1. [NiCl4(H2O)2]⁻/[NiCl4(H2O)2]²⁻ redox couple in water: ωB97M-V/C-PCM//B3LYP-D4 with no outer waters and a literature proton hydration energy (remark: the same calculation in ωB97M-V/SMD missed its lab check; a species may have a lower form) standard reduction potential vs SHE 2.24 V
2. GaAs(110) with one OH on each top Ga and one H on each top As, with adsorbed NH2, coverage 0.74 per nm², reacted: NH3 (with H from the surface, unbound): ωB97M-V//r2SCAN+rVV10 (remark: not checked against measurements; the surface is metastable, as it has a lower form; other products may be lower) reactive adsorption energy from the gas (negative if exothermic) -2.14 eV
3. the reaction Ni(iPr-amd)* + H* → Ni* + HiPr-amd* on Al-terminated NiAl(100), HiPr-amd: N,N'-diisopropylacetamidine, iPr-amd: N,N'-diisopropylacetamidinate: RPBE//rev-vdW-DF2 activation barrier from the separately adsorbed reactants 1.28 eV
4. amorphous indium gallium oxide with an atomic In:Ga ratio of 1:1, Ga atom (neighbours O at 1.86, 1.87 and 1.90 Å; H at 1.61 Å; nearest metal Ga at 3.18 Å; 1.61 Å from the defect) at an O vacancy holding one H (charge +1; as H on metal; the missing O was bonded to 3 In and 1 Ga; nearest metals Ga at 1.9 Å, In at 2.3 Å, In at 2.6 Å, In at 2.7 Å and Ga at 3.6 Å): HSE06 on r2SCAN geometries (remark: such values missed their lab check; a learned potential made the glass) quadrupole coupling C_Q of ⁷¹Ga 13.8 MHz, field-gradient asymmetry η 0.45
5. bare C54-TiSi2(001), Cl atom (bonded to Si) of intact adsorbed SiH3Cl, coverage 0.64 per nm²: r2SCAN ΔSCF on r2SCAN+rVV10 geometries (remark: its lab check passed, but had no case like this; the thin slab distorts; the surface is metastable, as it has a lower form; at best metastable, as a reacted form is lower) core-level Cl 2p3/2 binding energy (from the Fermi level, calibrated to one measured line) 198.74 eV
6. a shorted capacitor of polar (Pca21) Hf0.5Zr0.5O2 (001) between Mo(110) electrodes, 8 cation planes thick, ordered alloy, bcc Mo strained to fit the film, abrupt single-domain model, polarization counted from cubic fluorite, with Nb in place of the metal of the electrode's first plane at its top interface, polarized away from the top interface: RPBE on r2SCAN+rVV10 geometries (remark: not checked against measurements) shift of the top interface's electron barrier from the unmodified interface's -0.49 eV
7. gas-phase ligand exchange Mo((CH3)3CN)2(N(CH3)2)2 + AlH3 → MoH((CH3)3CN)2(N(CH3)2) + AlH2(N(CH3)2): ωB97X-D3(BJ) Mo-N distance (reacting bond in the first reactant) 1.96 Å, Mo-N Mayer bond order (reacting bond in the first reactant) 0.81, Hirshfeld charge on the Mo in the first reactant 0.76 e, Al-H distance (reacting bond in the second reactant) 1.59 Å, Al-H Mayer bond order (reacting bond in the second reactant) 0.95, Hirshfeld charge on the Al in the second reactant 0.49 e
8. hydrogen-free a-SiOC containing 9 at.% carbon (Si42C10O64 cell), reaction Si-O + HBr → Si-Br + H-O of one molecule with one Si-O bond, a single typical 1.66 Å bond between the attacked Si (bound to 3 O, 1 C) and the leaving O (bound to 2 Si, bond angle 129°): r2SCAN on r2SCAN+rVV10 geometries (remark: not checked against measurements; the glass is a bond-switching model) energy of the molecule beside the bond before it reacts (relative to the free gas and the empty glass) -0.06 eV
9. adlayer of Me-amd on Al/Cu-terminated θ-CuAl2(101), 1.88 nm² cell, Me-amd: N,N'-dimethylacetamidinate: optB88-vdW//rev-vdW-DF2 (remark: not checked against measurements; the surface itself rearranges; may be far too high, as forms that rebuild the surface were set aside) mean formation energy per adsorbate (4.8 per nm², against CH4(g), NH3(g) and H2(g)) 3.97 eV
10. Hf0.5Zr0.5O2, o-phase, Pbca, antipolar, Hf16Zr16O64 SQS supercell, one configuration, matched to the polar phase's (101) plane at +2% biaxial strain, own lowest-energy orientation: r²SCAN (remark: not checked against measurements) theoretical band gap 4.36 eV
11. amorphous HfSiO4, reaction Si-O + H2S → Si-SH + H-O of one molecule with one Si-O bond, at the bond with the lowest transition state found: r2SCAN on r2SCAN+rVV10 geometries (remark: barely checked against measurements; a learned potential made the glass; probably about 0.2 eV too low, to judge by coupled cluster on molecules; the search is unsure in glasses with a metal; the molecule may have easier ways to react; the attacked bond doesn't fully break; a higher saddle may lie on the way; includes the molecule's move from another atom, where it may react more easily) activation barrier (from the molecule's lowest state beside the bond) 0.58 eV
12. α-PbO2-type TiO2 with 2 Sc for Ti and 1 W for Ti in 16 formula units, lowest arrangement found, stress-free: r2SCAN+rVV10 (remark: this method missed its lab check; the rutile cell can't hold a distortion that may lower it; these methods wrongly put other TiO2 phases below rutile; the α-PbO2-type cell's phonons weren't tested) energy relative to the rutile phase -34.8 meV per formula unit
13. surface reaction CH3CH2I_ads → C2H5_ads + I_ads on Ru(0001) with 9.8 × 10¹⁴ cm⁻² of preadsorbed O, slab area 1.02 × 10⁻¹⁴ cm² per cell: harmonic transition-state theory on RPBE//rev-vdW-DF2 (remark: a structure isn't fully relaxed; any barrier to entering the layer is left out) log10 of the reaction probability per collision from the gas (300 °C, if the layer doesn't block it) -8.2
14. the reaction CH3NH2* → CH2NH2* + H* on Mo/Si-terminated tetragonal MoSi2(110): harmonic transition-state theory on RPBE//rev-vdW-DF2 log10 of the forward rate constant in s⁻¹ (200 °C) -3.7, log10 of the forward rate constant in s⁻¹ (300 °C) -1.0, log10 of the forward rate constant in s⁻¹ (400 °C) 1.0, log10 of the backward rate constant in s⁻¹ (300 °C, per site at unit coverages) 4.0, log10 of the reaction probability per collision from the gas (300 °C) -12.2
15. gaseous RhH(hfac)I(CO), hfac: hexafluoroacetylacetonate: ωB97X-D3(BJ) dipole moment 2.22 D
16. perovskite SrTiO3 with 2 Sr replaced by Na and 2 Ti by Ta in a supercell of 8 formula units, SG Cm, 1 SQS cell, unstressed: r2SCAN+rVV10 (remark: not checked against measurements) mean bond length of Ta 1.974 Å, shortest bond of Ta 1.959 Å, effective coordination number of Ta 6, largest displacement of Ta from its ideal site 0.04 Å, largest displacement of O from its ideal site 0.41 Å